Computed values

We ran HSE06 on InAl$_2$B$_2$N$_5$ in Imm2, No. 44 (+1.5% uniaxial strain along [001]) and found that its mean atomic volume is 9.2 Å^3/atom. When BaAgAu2Zn in I-4m2 is calculated with HSE12s+SOC, the mean atomic volume is 24.1 Å^3/atom.